First-principles data

Crystal  Space group  System  Method  Result
orthorhombic Al2SiB2  Pnma, No. 62  -  hybrid DFT (HSE06)  theoretical smallest direct band-gap energy E_g,dir 0.42 eV
orthorhombic ReO2  -  wavelength: 1550, thickness: 10  DFT (r2SCAN)  ΔR between polarizations at 1550 nm 12 points